{"compound": "V₉W", "space_group": "#11", "method": "MACE-MPA-0 (machine-learned potential)", "volume [Å³ per atom]": 13.6}